DFT results

Q: What does rev-vdW-DF2 give for MoS₃SeW in P3m1, no. 156?
A: The calculated smallest direct gap is 1.580 eV.

Q: What does HSE03 give for MgSnS₂ (magnesium tin sulfide) in P-6m2, no. 187?
A: The calculated smallest direct gap is 0.386 eV.

Task: estimate the HSE06@PBE result for SnBr2 in Pnma (-3.6% biaxial strain in the (001) plane).
Answer: calculated smallest direct gap 2.965 eV
As measured, unstrained SnBr2 (Pnma) has a band gap of 3.4 eV.

Task: estimate the HSE06@PBE result for GeMg₂O₆Sn in R3, no. 146.
Answer: calculated smallest direct gap 4.762 eV

Task: estimate the HSE03 result for Au₂O₃ (gold oxide) in Fdd2, no. 43.
Answer: calculated smallest direct gap 2.421 eV

Task: estimate the GGA-PBEsol result for CsCl-type BrCs in Pm-3m, no. 221.
Answer: calculated smallest direct gap 4.438 eV
In the lab, it shows a band gap of 7.3 eV (CsCl type, mostly low-temperature values).

Task: estimate the rVV10 result for Rb₂PtF₆ (rubidium platinum fluoride) in P-3m1, no. 164 ([11-20], [1-100] shear strain component = +2.25%).
Answer: calculated smallest direct gap 2.579 eV

Q: What does HSE06 hybrid DFT give for a free-standing 2D crystal of S₃SeW₂ (uniaxially strained in-plane by -0.5%, normal to a shortest lattice vector)?
A: The calculated smallest direct gap is 2.478 eV.